Simulation summary

We ran r2SCAN+rVV10 on MAX-phase Cr2GaN and found that its net magnetic moment is 0.00 μB/atom.
We ran r2SCAN meta-GGA on NaBaAlF6 (space group F-43m) and found that its net magnetic moment is 0.00 μB/atom.